Calculated properties

monoclinic MnV(PO4)2 [P2_1/m] by r²SCAN+U → electron mass (normal to the bc plane) 2.8 m_e, electron mass (along b) 7.9 m_e
tetragonal CrCo2ZnN [P4/mmm] by r²SCAN → nearest neighbours (Co–N) 1.88 Å, nearest neighbours (Cr–N) 1.89 Å, nearest neighbours (Cr–Zn) 2.66 Å
K2TlAcO4 [P2/m] by r²SCAN + spin-orbit coupling → r2SCAN gap with the coupling 0.87 eV
orthorhombic La3Pt2Al9 [Immm] by r²SCAN → electrons per atom (filled shells, Al 3p) 2.2, band centre from the Fermi level (filled shells, Al 3p) -3.04 eV